Computed values

Formula & Space group & Case & Theory & Remark & Shortest Cl–Si distance around Cl (×2) [Å] & Cl–Si stretching force constant for the 2 nearest Si neighbors [eV/Å²] & 3rd shortest Cl–Si interatomic distance [Å] & Cl–Si stretching force constant for the 3rd nearest Si atom [eV/Å²] & 4th shortest Cl–Si interatomic distance [Å] & k$_{stretch}$(Cl–Si) for the 4th nearest Si [eV/Å²] \\
\hline
4H-SiC & P6$_3$mc & Cl$_{\mathrm{C}}$, 4H, hexagonal C site, charge state -1 & HSE & from a small supercell, whose images affect the defect strongly & 2.18 & 5.2 & 2.57 & 1.1 & 2.64 & 1.4 \\